First-principles data

Formula; System; Functional; Remark; Mean ICOHP for H-Rh pairs where the added H binds to 2 Rh [eV]; Mean BO(H–Rh) by ICOBI, added H bonded to 2 Rh
H adsorbed on clean Rh(100), coverage 0.9 nm⁻²; surface unit cell of 1.15 nm²; r2SCAN+rVV10; "from a provisional projection; its electronic state is in doubt"; -2.19; 0.34